Computed values

Cd on the Si site in hexagonal Y5Si3 (P63/mcm) (1-in-18 replacement) was studied in r2SCAN+SOC, where its electronic DOS in a window of about ±0.4 eV centered on the Fermi energy equals 0.612 states/eV per atom.